Simulation summary

* BiYSe2F2 (Pm): HSE06+D3(BJ) cell volume per atom 19.5 A^3/atom
* Ti2TaMo3 (P2/m): EAM (force field) incompressibility 185 GPa